Simulation summary

Q: What does PBE give for tetragonal HfZr₃O₈ [P4̄m2]?
A: The effective mass of electrons is 0.87 m0.

Q: What does PBE give for orthorhombic Ba₂GaNbO₆ [Pmm2] (remark: doubtful)?
A: The effective mass of electrons is 0.71 m0.

Task: estimate the BLYP result for trigonal SnSi₃O₈ [P3m1].
Answer: effective mass of electrons 0.80 m0

Task: estimate the PBE+U result for orthorhombic Pb₂HfTiO₆ [Pmm2].
Answer: effective mass of electrons 0.32 m0

Task: estimate the PBEsol result for orthorhombic barium titanium oxide (BaTiO₃) [Amm2] (-2.4% biaxial strain in the (001) plane).
Answer: effective mass of electrons 0.63 m0
In experiments on unstrained BaTiO3 (phase not stated), the electron mass is 10 m_e (smallest effective mass, slightly oxygen-deficient).

Task: estimate the revPBE+D3(BJ) result for hexagonal Ga₂SeS [P6̄m2].
Answer: effective mass of electrons 0.17 m0

Q: What does LDA give for orthorhombic Ge₂O₃ [Cmcm]?
A: The effective mass of electrons is 0.97 m0.

Task: estimate the PBEsol result for rhombohedral Sc₃AlO₆ [R3].
Answer: effective mass of electrons 2.35 m0